Simulation summary

According to G0W0@ωB97X-D3(BJ)//ωB97X-D3(BJ), gaseous GeMe3(NSi2H6) (name: (disilylamino)trimethylgermane) (remark: not checked against measurements) has a binding energy of occupied level 15 (counted from the highest, with levels of like energy grouped) of 22.2 eV, a binding energy of occupied level 16 (counted from the highest, with levels of like energy grouped) of 23.0 eV and a binding energy of occupied level 17 (counted from the highest, with levels of like energy grouped) of 25.5 eV.